Simulation summary

Mn2LaGeN [Cmcm]
functional: r²SCAN
mean atomic volume: 17 Å^3/atom